We ran optB88-vdW on SnSi3C2Ge2 (Pmm2, orthorhombic) and found that its density of states within about 0.2 eV of the Fermi level is 0.302 states/eV per atom. We ran TASK on NiRh2Hf (P4/mmm, tetragonal) and found that its density of states within about 0.2 eV of the Fermi level is 0.994 states/eV per atom and its mean Fermi velocity is 3.298 10⁵ m/s. When CuRh2Si (P4/mmm, tetragonal) is calculated with DFT (r2SCAN), the density of states within about 0.2 eV of the Fermi level is 0.386 states/eV per atom, the mean Fermi velocity is 4.900 10⁵ m/s, the Drude plasma energy (mean over directions) is 5.149 eV, the Drude plasma energy (in the basal plane) is 5.350 eV, the Drude plasma energy (along c) is 4.722 eV and the resistivity times mean free path, ρλ (mean over directions) is 12.15 10⁻¹⁶ Ω m². We ran BEEF-vdW on PbHgCu2Te4 (I-42m, tetragonal) and found that its density of states within about 0.2 eV of the Fermi level is 0.345 states/eV per atom. We ran WC on SrBa (Fd-3m, cubic) and found that its density of states within about 0.2 eV of the Fermi level is 1.612 states/eV per atom and its mean Fermi velocity is 2.171 10⁵ m/s. We ran hybrid DFT (HSE06) on Sn2Pd (Fm-3m, cubic) and found that its density of states within about 0.2 eV of the Fermi level is 0.312 states/eV per atom, its mean Fermi velocity is 11.72 10⁵ m/s, its shear modulus (Hill average) is 24.08 GPa, its Young's modulus (Hill average) is 66.36 GPa, its elastic constant C11 is 123.9 GPa and its elastic constant C12 is 73.99 GPa. We ran DFT (PBEsol) on AuCuBa2 (P63/mmc, hexagonal) (uniaxially strained by +1.5% along [1-100]) and found that its density of states within about 0.2 eV of the Fermi level is 0.664 states/eV per atom, its energy relative to the unstrained cell is 0.945 meV/atom and its uniaxial stress, positive in tension is 0.545 GPa. When SnGaNi (F-43m, cubic) is calculated with hybrid DFT (HSE06), the density of states within about 0.2 eV of the Fermi level is 0.254 states/eV per atom and the mean Fermi velocity is 12.85 10⁵ m/s. When SnAs3 (Pmm2) is calculated with vdW-DF3-opt2, the density of states within about 0.2 eV of the Fermi level is 0.431 states/eV per atom. When GaNb3 (Pmmn, orthorhombic) is calculated with hybrid DFT (HSE06), the density of states within about 0.2 eV of the Fermi level is 0.547 states/eV per atom. When LuSi (Cmcm) is calculated with DFT (r2SCAN), the density of states within about 0.2 eV of the Fermi level is 0.416 states/eV per atom and the mean Fermi velocity is 5.411 10⁵ m/s. When AlB2-type HfB2 (uniaxially strained by +3% along [11-20]) is calculated with MN12-SX, the density of states within about 0.2 eV of the Fermi level is 0.087 states/eV per atom. We ran DFT (PBEsol) on MoZrS3Te (P3m1, trigonal) and found that its density of states within about 0.2 eV of the Fermi level is 0.729 states/eV per atom and its largest spin moment on one atom is 0.000 μB. When NiAs-type NbS ((10-10) biaxial strain, ε = +1.5%) is calculated with DFT (PBEsol), the density of states within about 0.2 eV of the Fermi level is 0.668 states/eV per atom, the mean Fermi velocity is 5.133 10⁵ m/s, the energy relative to the unstrained cell is 6.288 meV/atom and the mean in-plane stress, positive in tension is 4.520 GPa. When HfW2AlN4 (P3m1) (on the lattice of NbW2AlN4) is calculated with DFT (PBEsol), the density of states within about 0.2 eV of the Fermi level is 0.526 states/eV per atom. When Co2MgSrSi2 (P-3m1, trigonal) is calculated with r2SCAN+SOC, the density of states within about 0.2 eV of the Fermi level is 0.391 states/eV per atom, the largest spin moment on one atom is 0.639 μB and the largest orbital moment on one atom, in size is 0.022 μB. We ran DFT (r2SCAN) on InHf2N (R3m, rhombohedral) and found that its density of states within about 0.2 eV of the Fermi level is 0.356 states/eV per atom, its mean Fermi velocity is 5.053 10⁵ m/s, its Drude plasma energy (mean over directions) is 4.060 eV, its Drude plasma energy (in the basal plane) is 4.431 eV, its Drude plasma energy (along c) is 3.193 eV and its resistivity times mean free path, ρλ (mean over directions) is 17.14 10⁻¹⁶ Ω m². We ran DFT (PBEsol) on HgGa4P4Te (R3m) (-1.2% biaxial strain in the (0001) plane) and found that its density of states within about 0.2 eV of the Fermi level is 0.115 states/eV per atom, its energy relative to the unstrained cell is 2.749 meV/atom and its mean in-plane stress, positive in tension is -1.602 GPa. We ran HISS on Sn2AuPd3 (P-3m1, trigonal) and found that its density of states within about 0.2 eV of the Fermi level is 0.229 states/eV per atom. We ran vdW-DF-cx on Rh3In (I4/mmm) (on the lattice of Pd3In) and found that its density of states within about 0.2 eV of the Fermi level is 1.154 states/eV per atom and its mean Fermi velocity is 1.714 10⁵ m/s. When Al2B3As3Sb2 (Imm2) (at 16 GPa) is calculated with r2SCAN+D4 (remark: doubtful: the result may owe much to the strain of another method's geometry), the density of states within about 0.2 eV of the Fermi level is 0.173 states/eV per atom. We ran DFT (r2SCAN) on Ru2HfZr (Fm-3m, cubic) and found that its density of states within about 0.2 eV of the Fermi level is 0.187 states/eV per atom, its mean Fermi velocity is 4.615 10⁵ m/s, its Drude plasma energy (mean over directions) is 4.103 eV and its resistivity times mean free path, ρλ (mean over directions) is 22.10 10⁻¹⁶ Ω m². We ran MN15-L on Ag2Y2Te (P-6m2, hexagonal) (fixed Y2Cu2Te cell) and found that its density of states within about 0.2 eV of the Fermi level is 0.531 states/eV per atom. When Ni2WTi3 (P4/mmm, tetragonal) is calculated with hybrid DFT (HSE06), the density of states within about 0.2 eV of the Fermi level is 0.771 states/eV per atom.